Calculated properties

Calculations on orthorhombic ScCoAl2 (space group Cmcm) with r2SCAN yield a formation enthalpy of -0.5 eV per atom.

Calculations on CsMo3O9 (space group P6/mmm) with r²SCAN+rVV10 yield a formation enthalpy of -2.2 eV per atom.

Calculations on tetragonal Rh2Te (space group I4/mmm) with r2SCAN yield a formation enthalpy of -0.1 eV per atom.

With HSEsol, we obtain for monoclinic Li2CaSnGeTe4 (space group Cm) a formation enthalpy of -0.8 eV per atom.

With r2SCAN, we obtain for Bi2SnS4 (space group Pnma) a formation enthalpy of -0.4 eV per atom.

With r2SCAN, we obtain for tetragonal Mo2O (space group I41/amd) a formation enthalpy of -0.5 eV per atom.

Calculations on rhombohedral KInSnP2 (space group R3m) with r2SCAN yield a formation enthalpy of -0.4 eV per atom.

Calculations on monoclinic Cs2SrGeO4 (space group P21/c) with r2SCAN yield a formation enthalpy of -2.2 eV per atom.